AlInMgO₄ (P4₁22), temp. 300 K by r²SCAN => lattice thermal conductivity 19 W/(m K), isotopically pure lattice thermal conductivity 19 W/(m K), lattice thermal conductivity in 100 nm grains 9.2 W/(m K), lattice thermal diffusivity 6.9 mm²/s, isochoric heat capacity 2.76 MJ/(m³ K), heat capacity weighted anharmonic linewidth percent of frequency 1.0
barium trisulfide (BaS₃) (P-42₁m), temp. 300 K by r²SCAN+rVV10 => lattice thermal conductivity 2.2 W/(m K), isotopically pure lattice thermal conductivity 2.2 W/(m K), lattice thermal conductivity in 100 nm grains 1.4 W/(m K), lattice thermal diffusivity 1.5 mm²/s, isochoric heat capacity 1.53 MJ/(m³ K), heat capacity weighted anharmonic linewidth percent of frequency 3.1
FeTaTe3 (P21/m), at 600 K by r²SCAN+rVV10 => lattice thermal conductivity 2.1 W/(m K), isotopically pure lattice thermal conductivity 2.1 W/(m K), lattice thermal conductivity in 100 nm grains 1.6 W/(m K), lattice thermal diffusivity 1.4 mm²/s, isochoric heat capacity 1.53 MJ/(m³ K), heat capacity weighted anharmonic linewidth percent of frequency 2.5
CaCrO(AsO4) (C2/c), at 300 K by r²SCAN+U => lattice thermal conductivity (a) 4.5 W/(m K), lattice thermal conductivity (b) 4.2 W/(m K), lattice thermal conductivity (c) 4.7 W/(m K)
WTaMnO₆ (P4₂nm), temp. 300 K by r²SCAN+U => lattice thermal conductivity (a) 6.8 W/(m K), lattice thermal conductivity (b) 6.8 W/(m K), lattice thermal conductivity (c) 5.7 W/(m K)
MgCa₂Sb₂ (Cmc2₁), temp. 600 K by r²SCAN+rVV10 => lattice thermal conductivity (a) 1.2 W/(m K), lattice thermal conductivity (b) 0.75 W/(m K), lattice thermal conductivity (c) 0.74 W/(m K)
HfSrGeO₅ (C2/c), temp. 300 K by r²SCAN => lattice thermal conductivity 2.4 W/(m K), isotopically pure lattice thermal conductivity 2.4 W/(m K), lattice thermal conductivity in 100 nm grains 2.1 W/(m K), lattice thermal diffusivity 1.1 mm²/s, isochoric heat capacity 2.28 MJ/(m³ K), heat capacity weighted anharmonic linewidth percent of frequency 3.4
BiGaTeO6 (P312), at 600 K by r²SCAN => lattice thermal conductivity (a) 3.1 W/(m K), lattice thermal conductivity (b) 3.1 W/(m K), lattice thermal conductivity (c) 2.5 W/(m K)